DFT results

ordered CuCl0.5Br0.5(010) slab [Pmc21], d_slab = 6.6 Å / PBEsol / mean distance to the nearest neighbour 2.273 Å / distance between the film's outermost nuclei 4.499 Å / shortest distance between two atoms 2.227 Å
platinum dialuminide(100) slab [I4/mcm], d_slab = 12.2 Å / PBE / mean distance to the nearest neighbour 2.580 Å / distance between the film's outermost nuclei 10.47 Å / shortest distance between two atoms 2.521 Å
ScInAl2N4 [R-3m], (11-20) surface, 4.6 Å film / PBE / mean distance to the nearest neighbour 2.038 Å / distance between the film's outermost nuclei 3.739 Å / shortest distance between two atoms 1.933 Å
vanadium(V) oxide arsenate [Pmn21], 2D form, 2L / PBE+D3(BJ) / mean distance to the nearest neighbour 1.714 Å / height between the outermost atoms 10.12 Å / mean spacing of the layers 4.924 Å
Bi2Te3-type indium sesquitelluride, 2D form, 3L / PBE+D3(BJ) / mean distance to the nearest neighbour 2.940 Å / height between the outermost atoms 25.79 Å / mean spacing of the layers 9.442 Å
TaNO [C2/m], (100) surface, 6.2 Å film / PBEsol / mean distance to the nearest neighbour 1.954 Å / distance between the film's outermost nuclei 4.475 Å / shortest distance between two atoms 1.892 Å
Th3B2C3(110) slab [P2/m], d_slab = 10.4 Å / PBEsol / mean distance to the nearest neighbour 2.012 Å / distance between the film's outermost nuclei 8.409 Å / shortest distance between two atoms 1.453 Å
Fe2CoNi(110) slab [P4/mmm], d_slab = 4.1 Å / PBEsol / mean distance to the nearest neighbour 2.345 Å / distance between the film's outermost nuclei 2.171 Å / shortest distance between two atoms 2.337 Å
chromium disilicide(0001) slab [P6422], d_slab = 6.3 Å / r2SCAN / mean distance to the nearest neighbour 2.401 Å / distance between the film's outermost nuclei 4.293 Å / shortest distance between two atoms 2.331 Å
ordered InP0.4As0.6(11-20) slab [R3m], d_slab = 4.3 Å / PBE / mean distance to the nearest neighbour 2.564 Å / distance between the film's outermost nuclei 2.832 Å / shortest distance between two atoms 2.513 Å
SnCu, (10-10) surface slab, thickness ≈ 11 Å, Ti substituted for the outermost Sn / PBEsol / mean distance to the nearest neighbour 2.508 Å / height between the outermost atoms 7.214 Å / distance from a replaced site to the nearest atom of the rest of the film 2.517 Å
Ga4P2AsSb [R3m], (11-20) surface, 6.0 Å film / PBEsol / mean distance to the nearest neighbour 2.405 Å / distance between the film's outermost nuclei 4.957 Å / shortest distance between two atoms 2.319 Å
L12 Fe3Pt [Pm-3m], (111) surface, 4.2 Å film / PBEsol / mean distance to the nearest neighbour 2.560 Å / distance between the film's outermost nuclei 2.109 Å / shortest distance between two atoms 2.548 Å
tantalum disilicide(001) slab [Fddd], d_slab = 13.0 Å / PBE / mean distance to the nearest neighbour 2.569 Å / distance between the film's outermost nuclei 11.12 Å / shortest distance between two atoms 2.529 Å
rutile WO2 [P42/mnm], (100) surface, 12.5 Å film / PBE / mean distance to the nearest neighbour 1.946 Å / distance between the film's outermost nuclei 12.57 Å / shortest distance between two atoms 1.875 Å
sodium yttrium tetrafluoride, (11-20) surface slab, slab thickness ca. 8 Å, Miller indices {110} in the underlying cubic lattice, Sb substitution at the outermost Y positions / LDA / mean distance to the nearest neighbour 2.138 Å / height between the outermost atoms 5.873 Å / distance from a replaced site to the nearest atom of the rest of the film 2.070 Å
CrTiHfN3(110) slab [I4mm], d_slab = 4.3 Å / PBEsol / mean distance to the nearest neighbour 2.029 Å / distance between the film's outermost nuclei 2.353 Å / shortest distance between two atoms 1.986 Å
zirconium orthogermanate(010) slab [Cmmm], d_slab = 10.0 Å / PBEsol / mean distance to the nearest neighbour 1.944 Å / distance between the film's outermost nuclei 9.173 Å / shortest distance between two atoms 1.850 Å
Mn2Au5(100) slab [C2/m], d_slab = 9.0 Å / PBEsol / mean distance to the nearest neighbour 2.728 Å / distance between the film's outermost nuclei 8.058 Å / shortest distance between two atoms 2.683 Å
L12 PdCu3(111) slab, d_slab = 6.3 Å / PBEsol / mean distance to the nearest neighbour 2.546 Å / distance between the film's outermost nuclei 4.221 Å / shortest distance between two atoms 2.530 Å
hcp copper(10-11) slab, d_slab = 5.9 Å / PBE / mean distance to the nearest neighbour 2.535 Å / distance between the film's outermost nuclei 4.113 Å / shortest distance between two atoms 2.521 Å
SrPSe3, 2D form / PBEsol / mean distance to the nearest neighbour 2.386 Å / height between the outermost atoms 3.431 Å / lattice constant a 6.860 Å / mean distance from P to its 4 nearest neighbours 2.214 Å
BiNbTe4(100) slab [Pmn21], d_slab = 5.7 Å / PBEsol / mean distance to the nearest neighbour 2.737 Å / distance between the film's outermost nuclei 4.812 Å / shortest distance between two atoms 2.603 Å
CoCu4 [C2/m], (100) surface, 11.0 Å film / PBEsol / mean distance to the nearest neighbour 2.459 Å / distance between the film's outermost nuclei 10.02 Å / shortest distance between two atoms 2.441 Å